Computed values

crystal  space group  theory  enthalpy of formation [eV/atom]
ordered ZnSe₀.₇₅S₀.₂₅  No. 121  r2SCAN  -0.9
AlZn₂CuSe₄  No. 31  r2SCAN  -0.8
V₃P  No. 86  r2SCAN  -0.7
YAuS2  P63/mmc  HSE06  -1.5